First-principles data

At the r²SCAN+rVV10 level, KBa2BiO5 (Immm) shows an average electron effective mass of 0.74 m_0. According to PBEsol, the (11-20) surface plane of Cl6 Cs1 Pb1 Tl1 (P312) (7.2 Å film) has a surface energy per unit area of 0.1 J m-2. At the PBEsol level, delafossite PdCoO2 (R-3m) shows an electronic density of states near the Fermi level (within about 0.4 eV) of 0.327 states/eV per atom. At the PBEsol level, the (10-10) surface of Pt2Pd7 (P-62m) (6.6 Å film) shows a WF of 5.6 eV. At the r2SCAN level, Ru4Si3Ge3 (C222) shows a hole conductivity effective mass (directional harmonic mean) of 0.296 m_0 and an enthalpy of mixing ΔH_mix from the P-4c2 end members Ru2Ge3 and Ru2Si3 of 23.94 meV per atom. At the OFR2 level, neutral V_S in K2 Na2 S1 Se1 (P4mm) (48-atom cell) shows a computed max. energy gap near E_F of 1.626 eV and a computed HOMO-LUMO energy gap ΔE_HL of 1.083 eV. According to PBEsol, Ni_Ir in Ir1 Mg4 Pt1 Sn2 (P-6m2) (1 in 4) has an electronic density of states near the Fermi level (within about 0.4 eV) of 0.228 states/eV per atom. At the SCAN+rVV10 level, Gd_Ti in anti-CdI2-type Ti2O (1 in 18) shows an electronic density of states near the Fermi level (within about 0.4 eV) of 0.422 states/eV per atom, a spin polarisation of the electronic states near the Fermi level of -5.53 %, a total spin moment per cell of 7.045 Bohr magnetons and a largest single-site spin moment (m_max) of 6.952 Bohr magnetons. At the AM05 level, the (10-11) surface plane of Al2 Cu3 (R-3m) (7.0 Å film) (remark: doubtful) shows an electronic density of states near the Fermi level (within about 0.2 eV) of 0.336 states/eV per atom. According to PBEsol, Cd_Nb in Nb1 S1 (P-3m1) (1 in 18) has a substitution energy of 2.6 eV. According to vdW-DF2, neutral V_Al (next to 1 As and 3 Sb) in Al2 As1 In2 Sb3 (P3m1) (32-atom cell) (remark: doubtful: the moment doesn't fit the electron count, so bands are partly filled on this k-mesh) has a computed HOMO-LUMO energy gap ΔE_HL of 0.000 eV. At the HSE12 level, the (001) surface plane of ullmannite-type IrBiTe (6.5 Å film) shows a computed band gap of 0.9 eV.